Q: What does r2SCAN give for tetragonal F13KSb4 (I-4)?
A: The E_form is -2.59 eV atom⁻¹.

Task: estimate the r2SCAN result for tetragonal Co4Ga3Ta (I4/mmm).
Answer: E_form -0.27 eV atom⁻¹

Task: estimate the r2SCAN result for Sc2Ni2Al (C2/c).
Answer: E_form -0.58 eV atom⁻¹

Q: What does r2SCAN give for hexagonal B4ScW (P6/mmm)?
A: The E_form is -0.63 eV atom⁻¹.